First-principles data

1. AlH2(MeCp) adsorbed on Al-terminated D023-ZrAl3(110): detailed balance with unit sticking on optB88-vdW//rev-vdW-DF2 (remark: the same calculation in rev-vdW-DF2 missed its lab check on binding energies) common logarithm of the desorption rate coefficient k_des in s⁻¹ at 200 °C -7.9, common logarithm of the desorption rate coefficient k_des in s⁻¹ at 300 °C -3.3, common logarithm of the desorption rate coefficient k_des in s⁻¹ at 400 °C -0.1
2. F/NH-terminated a-Si3N4 (4.3 F/nm², 4.3 NH/nm²), etch step (*N)3SiF + Cl(g) → (*N)2SiClF + *N• (Cl• breaking the Si-N back bond, from the Si side), initial bond lengths at the reacting Si: Si–F 1.58, Si–N 1.73, 1.77 and 1.80 Å, cleaved bond 1.80 Å, 1.16 nm² supercell: r2SCAN+rVV10 (remark: one patch of a glass that a learned potential made; one site of one small amorphous model; the surface is metastable, as it has a lower form) Si-Cl distance at the transition state (a bond that the reaction forms) 2.29 Å, silicon–nitrogen separation in the transition state for the bond that breaks 2.02 Å
3. the gas-phase abstraction W(CH3)6 + H → W(CH2)(CH3)5 + H2: r2SCAN-D4//ωB97X-D3(BJ) (remark: the same calculation in ωB97M-V missed its lab check on transition metals' reaction enthalpies; a species has a lower, rearranged form) enthalpy of reaction at 298 K -42.7 kJ/mol
4. post-reactive complex in the gas-phase reaction of RhClI2 with HI to give RhI3 and HCl, S = 0: ωB97X-D3(BJ) d(H–Cl) for the bond formed by the reaction 1.29 Å, H-Cl Mayer bond order (bond formed by the reaction) 0.91